Simulation summary

Calculations on o-ZrO2 (Pca2_1) anion-codoped with N (3.12% of the anion sites) and Cl (3.12% of the anion sites) (Zr32O60N2Cl2 periodic cell, no epitaxial constraint, relaxed lattice) with DFT-HSE06 (remark: not checked against measurements) yield a mean optical permittivity of 4.83. Calculations on the Si–O bond cleavage of SiH(CH3)2–OSiH3 by H3PO4 in aqueous solution (cluster model of a silylated oxide or low-k dielectric film) (explicit solvation by 3 extra waters, 1 molar etchant, direct channel, not via an adduct) with ωB97M-V/SMD//B3LYP-D4 (remark: this method missed its lab check) yield an electronic energy of the reactant complex relative to the separated reactants of -36.2 kJ/mol, an electronic energy of the transition state relative to the separated reactants (Si-O forms, Si-O breaks and 2 H transfers) of 36.6 kJ/mol and an electronic energy of the product complex relative to the separated reactants of -39.8 kJ/mol. Calculations on Zn on Ga's site in zinc-blende GaSb (F-43m) (in its lowest form at each charge) with DFT-r2SCAN (remark: not checked against measurements) yield a relaxation volume (charge -1, Fermi level at the valence band top) of -3.2 Å³, a relaxation volume (charge -1, Fermi level at the conduction band bottom) of -25.8 Å³, a slope of the formation energy with tensile biaxial strain in the (001) plane (charge -1, Fermi level at the valence band top) of 12 meV/% and a slope of the formation energy with tensile strain under uniaxial stress along [110] (charge -1, Fermi level at the valence band top) of 6 meV/%. Calculations on a Ga atom (with a share of the trapped electrons; neighbours O at 1.86, 1.91 and 1.92 Å; nearest metal Zn at 2.41 Å; 1.97 Å from the defect) at an O vacancy (charge 0; the missing O was bonded to 2 In, 1 Ga and 1 Zn; nearest metals Zn at 1.7 Å, Ga at 2.0 Å, In at 2.4 Å, In at 2.6 Å and Ga at 3.2 Å) in amorphous 4:1:1 indium-gallium-zinc oxide with r2SCAN ΔSCF (remark: not checked against measurements; a learned potential made the glass) yield a core-level Ga 2p binding-energy shift (relative to its element's mean in the defect-free film) of -0.88 eV. Calculations on an Al_Zr-Al_Zr pair in monoclinic zirconia (charge 0, atom: Zr with 6 O at 2.00 to 2.26 Å, 3.6 Å from the defect) with PBEsol ΔSCF on r2SCAN geometries (remark: such values missed their lab check, which had only other elements) yield a core-level Zr 3d binding-energy shift (relative to the perfect crystal) of 0.01 eV. Calculations on a C atom (in C3NiO3; bonded to O and Ni, and to Pt of the surface; one of 2 alike) of the adsorbed product of the step Ni(CO)4 → Ni(CO)3* + CO* on clean Pt(111) surface (surface coverage 0.94 nm⁻²) with r2SCAN ΔSCF on r2SCAN+rVV10 geometries (remark: not checked against measurements; the program warned about the relaxation's electronic state; the product may have lower forms) yield a core-level C 1s binding-energy shift (relative to C bonded to O and Ni in gaseous Ni(CO)4, after adding the adsorbate-free surface's work function) of -2.30 eV, an initial-state part of the C 1s shift (relative to C bonded to O and Ni in gaseous Ni(CO)4, after adding the adsorbate-free surface's work function) of 0.88 eV and a final-state (screening) part of the C 1s shift (relative to C bonded to O and Ni in gaseous Ni(CO)4, after adding the adsorbate-free surface's work function) of -3.18 eV. With DFT-HSE06, we obtain for the Ti_Hf defect in o-hafnium oxide (Pca2_1, No. 29) (charge -1, spin 1/2, about C1 symmetry, nucleus: Ti with 7 O at 2.03 to 2.39 Å, part of the defect and with the most spin) (remark: not checked against measurements; the electron may be partly the host's own) a quadrupole coupling eQVzz/h of ⁴⁷Ti of 59.0 MHz and a field-gradient asymmetry η of 0.75. Calculations on 2H-MoS2 (P63/mmc) substitutionally doped with zirconium to 7.7×10²⁰ cm⁻³ (4.17% of the molybdenum sites) (bulk layered material, ordered neutral dopants, lattice constants fixed at pristine r2SCAN+rVV10 values, SOC neglected) with TASK on r2SCAN+rVV10 geometries (remark: not checked against measurements; the band edge that is followed isn't the host's outermost in this method; its carriers just fill a band of the ordered array, and might be free in a random alloy) yield a calculated change in the band gap on doping (between the host-like band edges) of -0.103 eV. With ωB97M-V/C-PCM//B3LYP-D4 with no outer waters, we obtain for the conversion of [Zr(OH)2(H2O)6]²⁺ to [Zr(C6H5O3)(OH)(H2O)4]²⁺ in water with uptake of one C6H6O3 and loss of 3 H2O (ligand, in any protonation state: maltolate) (remark: not checked against measurements, and ωB97M-V/SMD's mean absolute error on binding constants is 9.3 log units) a log10 of the equilibrium constant at 25 °C of 12.1. Calculations on a Ge_Al-N_i pair in w-aluminum nitride (charge -1, spin 1/2, about Cs symmetry, nucleus: N with 4 Al at 1.87 to 1.90 Å, 3.24 Å from the atom with the most spin) with DD-PBE0 on HSE06 geometries (remark: this charge is never the stable one) yield an isotropic ¹⁴N hyperfine coupling a of 9.72 MHz, an axial ¹⁴N hyperfine coupling b (A∥ = a + 2b) of 1.13 MHz, a quadrupole coupling eQVzz/h of ¹⁴N of -0.17 MHz and a net spin on the atom (in its Voronoi cell) of 0.028 electrons. Calculations on a W_Hf-O_i pair in ordered Hf0.5Zr0.5O2 (Pc, No. 7) (polar orthorhombic phase, Hf and Zr in alternate (001) planes, charge -1, spin 1/2, about C1 symmetry, nucleus: O with 1 W at 1.85 Å and 2 Zr at 2.30 to 2.38 Å, part of the defect, 1.85 Å from the atom with the most spin) with DFT-HSE06 yield an isotropic ¹⁷O hyperfine coupling a of 3.10 MHz, an axial ¹⁷O hyperfine coupling b (A∥ = a + 2b) of 1.99 MHz, a quadrupole coupling eQVzz/h of ¹⁷O of 3.59 MHz, a field-gradient asymmetry η of 0.26, a net spin on the atom (in its Voronoi cell) of -0.004 electrons and a net s spin on the atom (in its PAW sphere) of -0.001 electrons. With DFT-HSE06, we obtain for a Fe_Ga-Mg_Ga pair in β-gallium oxide (C2/m, No. 12) (charge 0, spin 2, on the Ga site with 6 O at a mean 2.00 Å and the Ga site with 6 O at a mean 2.00 Å, about C1 symmetry, nucleus: Fe with 6 O at 1.79 to 2.10 Å, part of the defect and with the most spin) (remark: transition-metal guests' couplings missed their lab check; the orbital term is left out, and may be large) a principal ⁵⁷Fe hyperfine value (smallest in size) of -10.6 MHz, a principal ⁵⁷Fe hyperfine value (middle in size) of -18.2 MHz, a principal ⁵⁷Fe hyperfine value (largest in size) of -22.4 MHz and a core-polarization part of the isotropic ⁵⁷Fe hyperfine coupling of -31.3 MHz. Calculations on gaseous Ti(CH2tBu)Cl3 (name: trichloro(neopentyl)titanium) with binary-encounter-Bethe (BEB) theory on G0W0 levels//ωB97X-D3(BJ) (remark: not checked against measurements) yield a total electron-impact ionization cross section at 12 eV of 0.281 Å², a total electron-impact ionization cross section at 15 eV of 3.45 Å², a total electron-impact ionization cross section at 20 eV of 10.2 Å², a total electron-impact ionization cross section at 30 eV of 19.4 Å², a total electron-impact ionization cross section at 50 eV of 26.7 Å² and a total electron-impact ionization cross section at 70 eV of 28.0 Å². With HSE06 ΔSCF on r2SCAN geometries, we obtain for a P_N-Vac_Ga pair in hexagonal gallium nitride (charge -3, atom: N with 3 Ga at 1.84 to 1.85 Å, 2.2 Å from the defect) (remark: such values missed their lab check) a core-level N 1s binding-energy shift (relative to the perfect crystal) of -2.65 eV. With DFT-r2SCAN, we obtain for polar o-ZrO2 with 6.25% of the cations replaced by Ga and 1.56% of the O sites left vacant as compensation (Zr30Ga2O63 SQS (one configuration), (111) film strained biaxially by -1%, collective polarization reversal with role reversal of polar and spacer layers) (remark: not checked against measurements; the polar phase is strongly distorted) a switching barrier of 18.8 meV per formula unit, an energy of the reversed state relative to the start, with the dopants left in place of 15.7 meV per formula unit and a spontaneous polarization (half the charge switched along c) of 35.5 μC/cm². With HSE06-D3//r2SCAN+rVV10, we obtain for NH2 adsorbed on bare β-Si3N4(10-10) (coverage 0.76 per nm², intact) (remark: not checked against measurements; a bond of the surface opens) an adsorption energy (negative if bound) of -4.44 eV. Calculations on an unsupported nanowire of diameter 0.63 nm with its axis along [100], made of tetragonal diplatinum silicide (I4/mmm, No. 139) (8 atoms/cell, cell formula Pt5Si3, 300 K, I ∥ wire axis) with RPBE on rescaled r2SCAN geometries (remark: not checked against measurements; partly reconstructed from the ideal cut; gapped, so only thermal carriers conduct and the value is very unsure) yield a ballistic conductance of 1.26 G₀, a ballistic conductance per cross-sectional area of 0.304 ×10¹⁵ S/m², a ratio to the bulk's ballistic conductance per area of 0.621 and a ratio to the bulk's conductivity (at the same constant relaxation time) of 0.347. With DFT-r2SCAN, we obtain for a Ga atom (bonded to 4 O; 3.68 Å from the defect) at interstitial H (charge -1; as H on metal; nearest metals In at 1.8 Å, In at 1.9 Å, Zn at 2.7 Å, Zn at 3.0 Å and In at 3.2 Å) in amorphous 2:1:1 indium-gallium-zinc oxide (remark: not checked against measurements; a learned potential made the glass; usually not the lowest form at this charge; without the cell's charged background, about 0.2 eV higher per unit of positive charge; with the core hole its sign may differ) an initial-state Ga 1s binding-energy shift (relative to its element's mean in the defect-free film) of 0.06 eV and an initial-state Ga 1s binding-energy shift (relative to the same atom without the defect) of 0.01 eV. With TASK, we obtain for an O vacancy with added S near the interface of amorphous HfO2 on amorphous InGaZnO4 (5.7 Å into the amorphous HfO2 from interface 1) (remark: one site in one model; the passivant doesn't stay bonded at the defect; includes a wider rearrangement of the stack; an unsure charge correction; the same calculation in HSE06 missed its lab check) a transition level above valence band of amorphous InGaZnO4 (+6/0) of 2.12 eV. With r2SCAN+rVV10, we obtain for the band of the symmetric Si-H stretch of SiH3 bonded to Si (2 modes per cell) at the reacting site after the step Si2H6(g) → SiH3* + SiH3* (at two neighbouring top atoms (bare Si and bare Si)) on otherwise H-saturated Si(111) surface (1.2 nm² supercell) (remark: the product may have lower forms) a harmonic wavenumber (intensity-weighted mean) of 2200 cm-1, an anharmonic wavenumber (Morse estimate) of 2123 cm-1 and a harmonic wavenumber with D in place of H of 1565 cm-1. With DFT-r2SCAN, we obtain for C diffusion along the Ir(111)/Si-terminated 3C-SiC(111) coincidence interface (4:3 supercell match, relative rotation 30°, with the strain (1.9% and 1.9%) applied to SiC) (remark: this method missed its lab check; an idealized interface) an activation energy including any defect formation (along [-101]) of 1.32 eV, an activation energy including any defect formation (along [1-21]) of 1.32 eV, an activation energy in the easiest direction minus the bulk's of -0.23 eV and an activation energy in the easiest direction minus the bulk's, plus the segregation energy of -1.13 eV. With DFT-r2SCAN, we obtain for Zr on In's site next to interstitial O in bixbyite In2O3 (Ia-3) (charge -1, C1 symmetry, local vibrational mode: the 4th highest of 5, mostly of atoms other than the defect's O) (remark: its lab check passed, but had no case like this; may lie within the host's longitudinal optical band) an isotope shift of the harmonic wavenumber (¹⁸O in place of ¹⁶O at the defect's O) of -3.0 cm-1. With r2SCAN+rVV10, we obtain for Co_2 cluster on bare TiSi2(001) with the C54 (Strukturbericht) structure (energetically lowest form found, including reactive binding to the surface) (remark: this method missed its lab check; may include a change of the surface itself; it reacts with the surface, and a lower structure may well be missing; the thin slab distorts; the surface is metastable, as it has a lower form) a binding energy per atom against isolated adatoms (positive if bound) of 0.01 eV and a binding energy per atom against free atoms (positive if bound) of 5.32 eV. Calculations on the reaction HN(CH3)2* → N(CH3)2* + H* on Al-terminated Ni2Al3(10-11) with harmonic transition-state theory on rev-vdW-DF2 (remark: this method missed its lab check on barriers) yield a log10 of the forward rate constant in s⁻¹ (200 °C) of 7.3, a log10 of the forward rate constant in s⁻¹ (300 °C) of 8.4, a log10 of the forward rate constant in s⁻¹ (400 °C) of 9.2, a log10 of the backward rate constant in s⁻¹ (300 °C, per site at unit coverages) of 1.7 and a log10 of the reaction probability per collision from the gas (300 °C) of 0.0. Calculations on the surface reaction RhCl(PF3)2(ads) + B(ads) → Rh(PF3)2(ads) + BCl(ads) on Rh(211) bearing 11.2 preadsorbed B per nm² (1.78 nm² surface supercell) with harmonic transition-state theory on rev-vdW-DF2 (remark: this method missed its lab check on clean surfaces' barriers; the surface itself rearranges; a bond is so stretched that an adsorbate may be little more than its pieces; it may split as it lands; may be too fast, as any rise to the separated fragments isn't counted) yield a log10 of the forward rate constant in s⁻¹ (200 °C, per site at unit coverages) of 4.0, a log10 of the forward rate constant in s⁻¹ (300 °C, per site at unit coverages) of 5.6 and a log10 of the forward rate constant in s⁻¹ (400 °C, per site at unit coverages) of 6.7. Calculations on a H_i-H_i pair in θ-alumina (C2/m, No. 12) (charge +1, spin 1/2, about C1 symmetry, nucleus: O with 3 Al at 1.78 to 1.92 Å, 2.19 Å from the atom with the most spin) with DFT-HSE06 (remark: this charge is never the stable one) yield an isotropic ¹⁷O hyperfine coupling a of -38.8 MHz, an axial ¹⁷O hyperfine coupling b (A∥ = a + 2b) of -7.23 MHz, a quadrupole coupling eQVzz/h of ¹⁷O of 2.96 MHz, a field-gradient asymmetry η of 0.25, a net spin on the atom (in its Voronoi cell) of 0.041 electrons and a net s spin on the atom (in its PAW sphere) of 0.005 electrons. With optB88-vdW//rev-vdW-DF2, we obtain for the reaction MoOCl4(g) + 3 HCOOH(g) → Mo(s) + 3 CO2(g) + 4 HCl(g) + H2O(g) (remark: this method missed its lab check, putting depositions too far uphill) an electronic reaction energy of 1.05 eV, a reaction free energy with each gas at 1 bar (200 °C) of -1.73 eV, a reaction free energy with each gas at 1 bar (300 °C) of -2.23 eV and a reaction free energy with each gas at 1 bar (400 °C) of -2.73 eV. Calculations on rock salt Al0.75Sc0.25N with Zn on 8.33% of the cation sites and Ti on 8.33% of the cation sites (stress-free, one quasi-random Al28Sc12Ti4Zn4N48 cell) with DFT-r2SCAN (remark: not checked against measurements) yield a lattice constant a of 4.215 Å. Calculations on an O atom (bonded to 2 In and 1 Zn; 3.21 Å from the defect) at an O vacancy (charge +2; the missing O was bonded to 3 In; nearest metals In at 2.3 Å, In at 2.5 Å, In at 3.0 Å, In at 3.6 Å and In at 3.7 Å) in a-In-Zn-O (cation ratio In:Zn = 5:1) with LAK on r2SCAN geometries (remark: such values missed their lab check; a learned potential made the glass; includes a lasting rearrangement of the glass) yield a quadrupole coupling C_Q of ¹⁷O of 3.42 MHz. With transition-state theory on RPBE with r2SCAN+rVV10's prefactor, we obtain for a single Rh adatom at a close-packed step of Au(100) (remark: the same calculation in r2SCAN+rVV10 missed its lab check on barriers; the adatom is metastable, as it's lower once it enters or rearranges the surface; functionals disagree on its spin) a rate per path of descending the step by a hop (25 °C) of 4e-08 s⁻¹, a rate per path of descending the step by a hop (100 °C) of 0.00042 s⁻¹, a rate per path of descending the step by a hop (250 °C) of 16 s⁻¹ and a rate per path of descending the step by a hop (400 °C) of 5500 s⁻¹. With r2SCAN on r2SCAN+rVV10 geometries, we obtain for a surface Ti atom (bonded to 5 N, and to C of the adsorbate; 0.1 Å above the adsorbate-free surface's top heavy atom) beside the adsorbed product of the step ZnEt2 → ZnEt* + Et* on bare TiN(100) surface (surface coverage 0.86 nm⁻²) (remark: the product may have lower forms) a Bader charge of Ti (ground state) of 1.93 e and a Bader charge of Ti (with the core hole, counting its charge) of 1.55 e. With DFT-HSE06, we obtain for Ir on Ga's site in zinc-blende GaAs (F-43m) (charge 0, spin 1, about Cs symmetry, nucleus: Ga with 4 As at 2.45 to 2.46 Å, 4.01 Å from the atom with the most spin, mean of 2 alike) (remark: the ground state is unsure) a net spin on the atom (in its Voronoi cell) of 0.028 electrons, a net s spin on the atom (in its PAW sphere) of 0.006 electrons, a net p spin on the atom (in its PAW sphere) of 0.011 electrons and a net d spin on the atom (in its PAW sphere) of 0.005 electrons.